Task: estimate the r2SCAN result for In5AlAs3Bi3 in P3m1 (uniaxially strained by -1% along [11-20]).
Answer: volume 32.1 Å³ per atom

Task: estimate the SCAN+rVV10 result for CaGaN in P4_2/mmc.
Answer: enthalpy of formation -0.53 eV per atom